tetragonal Mg5O2Te3 (I-4m2, #119); HISS; bulk modulus: 62 GPa
rock-salt barium monoxide, under 2 GPa pressure; LC-ωPBE; volume: 20.5 Å³ per atom
In4AlP3Sb2 (Imm2), on the lattice of In4AlAs3Sb2; GGA-PBEsol; computed band gap: 0.00 eV
monoclinic InTlK2O4 (P2/m, #10); HSE; computed smallest direct gap: 2.736 eV
cubic InCoIrLu (F-43m, #216); HSE; elastic constant C44: 104.0 GPa; Poisson's ratio (Hill average): 0.259; longitudinal speed of sound in a polycrystal: 4.514 km/s; transverse speed of sound in a polycrystal: 2.574 km/s; elastic Debye temperature: 332.8 K
GeSb2Te4 (R3m), +1% biaxial strain in the (0001) plane; rev-vdW-DF2; volume: 32.1 Å³ per atom
orthorhombic Cu3Au3Ti2ZrHf3 (Cmm2, #35); WC; density of states within about 0.4 eV of the Fermi level: 0.561 states/eV per atom
rhombohedral HfIn2MgO6 (R3, #146); EV93; hole mass (harmonic mean over directions): 2.648 m_e